First-principles data

B2 FeSi, neutral v_{Fe}, iron-rich environment by DFT-r2SCAN => E_form 0.5 eV
orthorhombic IrS2 [No. 62], neutral v_{Ir}, iridium-rich environment by DFT-r2SCAN => E_form 2.9 eV